First-principles data

RPBE//rev-vdW-DF2 predicts that the reaction Ir(MeCp)(cod)* → Ir(cyclo[C(CH2)CHCHCHCH])(cod)* + H* on Ir(211) precovered with 7.7 CO per nm² (1.82 nm² cell, cod: 1,5-cyclooctadiene) (remark: any barrier to entering the layer is left out) has a saddle-point energy with respect to the gaseous reactant of 2.13 eV.

RPBE//rev-vdW-DF2 gives MoO2 on the Si-terminated (110) surface of Mo3Si precovered with 8.9 O/nm² (simulation cell of 1.35 nm² in the surface plane) (remark: the same calculation in rev-vdW-DF2 missed its lab check on clean surfaces; the surface itself rearranges; the layer rearranges into a lower form than its reference; the layer has a lower arrangement that the search missed) a surface binding energy of the adsorbate, Eb (negative if bound) of -4.49 eV and a weakening of adsorption relative to the clean surface (positive if weaker) of 0.18 eV.

r2SCAN+rVV10 gives the reaction CH3* + H* → CH4(g) (recombinative desorption) at two top atoms that face each other across a trough (Al-CH3 and As-H) on otherwise clean AlAs(110) (1.36 nm² cell) an outward dipole moment of the cell at the transition state relative to the unreacted surface of 0.15 e Å and a post-step minus pre-step surface dipole moment per cell (outward positive, any released gas excluded) of -0.02 e Å.

ωB97X-D3(BJ) gives gaseous VCpF⁺ (triplet, cation of: (cyclopentadienyl)fluorovanadium) a net Hirshfeld charge on the V atom of 0.75 e, a Hirshfeld fragment charge of Cp of 0.42 e, a net Hirshfeld charge on the F atom of -0.18 e, an unpaired spin population on vanadium from Hirshfeld analysis of 1.99, a Cp spin population (Hirshfeld) of 0.03 and an unpaired spin population on fluorine from Hirshfeld analysis of -0.02.